First-principles data

LiCdAuSn [F-43m]
functional: DFT-LDA
V/N: 18 A^3/atom

RhCo2 [P-6m2]
functional: WC
magnetic moment: 1.4 μB per atom